Calculated properties

Crystal	Case	Method	Remark	Result
ABC-type thermal ALD of Mo on Mo(111) (A = MoCp(CO)2(NO), B = O3, C = H2)	doses: 10 Pa for 2 s then 100 Pa for 10 s then 100 Pa for 10 s, with 5 s purges	a mean-field microkinetic model on RPBE//rev-vdW-DF2 (worse than guessing on published processes)	this model missed its lab check; the precursor already loosens a ligand as it lands; the model has no sink for the precursor's carbon, so any that stays limits growth; saturation is unsure, as dense layers rebuild the surface; self-limited growth	net Mo growth per cycle at 400 °C 0.40 atoms/nm²
thermally activated (plasma-free) ALD of Mo5Si3 on Mo5Si3(110) with Si termination, half-cycles in the order MoO2Br2, SiH4	doses: 10 Pa for 2 s then 100 Pa for 10 s, with 5 s purges	a mean-field microkinetic model on rev-vdW-DF2 (worse than guessing on published processes)	this model missed its lab check; some by-products' volatility is assumed; saturation is unsure, as dense layers rebuild the surface; no growth of Mo5Si3, with solid SiO2 favoured; that may be false, as this functional puts deposition too far uphill	net Mo growth per cycle at 400 °C 0.00 atoms/nm²; net Si growth per cycle at 400 °C 0.00 atoms/nm²
three-step thermal ALD of MoSi2 (MoO2Cl2 pulse, then Si2Cl6 pulse, then H2 pulse) on Si-terminated hexagonal MoSi2(10-11)	doses: 10 Pa for 2 s then 100 Pa for 10 s then 100 Pa for 10 s, with 5 s purges	a mean-field microkinetic model on r2SCAN+rVV10//rev-vdW-DF2 (worse than guessing on published processes)	this model missed its lab check; some by-products' volatility is assumed; saturation is unsure, as dense layers rebuild the surface; no growth of MoSi2, with solid SiO2 favoured; that may be false, as this functional puts deposition too far uphill	net Mo growth per cycle at 400 °C 0.00 atoms/nm²; net Si growth per cycle at 400 °C 0.00 atoms/nm²